Simulation summary

Q: What does HSE give for ZnAg2SiS2TeSe in Cm?
A: The calculated E_gap is 1.15 eV.

Q: What does SevenNet-0 (machine-learned potential) give for CaN6 in Fddd?
A: The mean atomic volume is 13.7 Å³ per atom.